In2Cd2Sr in I4/mmm, wavelength: 300, thickness: 10
functional: PBEsol
chroma C*: 6
integrated solar absorptance A_sol of an optically flat surface: 33 %
visible light transmittance of a film 10 nm thick: 22 %
photon-energy span of the hyperbolic band: 0.00 eV
difference in reflectivity between polarization directions at a wavelength of 300 nm: 0 points

SrSb2Te in P4/mmm, wavelength: 532, thickness: 10
functional: PBEsol
chroma C*: 7
integrated solar absorptance A_sol of an optically flat surface: 22 %
visible light transmittance of a film 10 nm thick: 29 %
photon-energy span of the hyperbolic band: 0.00 eV
difference in reflectivity between polarization directions at a wavelength of 532 nm: 6 points

Ti2Al7C in R-3m, wavelength: 633, thickness: 10
functional: PBEsol
chroma C*: 3
integrated solar absorptance A_sol of an optically flat surface: 17 %
visible light transmittance of a film 10 nm thick: 11 %
photon-energy span of the hyperbolic band: 0.00 eV
difference in reflectivity between polarization directions at a wavelength of 633 nm: 9 points

PbInNa2 in Pmmm, wavelength: 633, thickness: 10
functional: PBEsol
chroma C*: 18
integrated solar absorptance A_sol of an optically flat surface: 19 %
visible light transmittance of a film 10 nm thick: 42 %
photon-energy span of the hyperbolic band: 0.28 eV
difference in reflectivity between polarization directions at a wavelength of 633 nm: 52 points

L12 Co3Ti, wavelength: 633, thickness: 10
functional: r2SCAN
chroma C*: 4
integrated solar absorptance A_sol of an optically flat surface: 39 %
visible light transmittance of a film 10 nm thick: 9 %
photon-energy span of the hyperbolic band: 0.00 eV
difference in reflectivity between polarization directions at a wavelength of 633 nm: 0 points

SiSb in P4/nmm, wavelength: 633, thickness: 10
functional: PBEsol
chroma C*: 7
integrated solar absorptance A_sol of an optically flat surface: 19 %
light transmittance τv for a 10-nm-thick layer: 8 %
photon-energy span of the hyperbolic band: 0.00 eV

GaIrSi in F-43m, wavelength: 532, thickness: 10
functional: PBEsol
chroma C*: 20
integrated solar absorptance A_sol of an optically flat surface: 31 %
visible light transmittance of a film 10 nm thick: 47 %
photon-energy span of the hyperbolic band: 0.00 eV
difference in reflectivity between polarization directions at a wavelength of 532 nm: 0 points

Bi2BaSb in P4/mmm, wavelength: 633, thickness: 10
functional: PBEsol
chroma C*: 6
integrated solar absorptance A_sol of an optically flat surface: 25 %
visible light transmittance of a film 10 nm thick: 29 %
photon-energy span of the hyperbolic band: 0.00 eV
difference in reflectivity between polarization directions at a wavelength of 633 nm: 5 points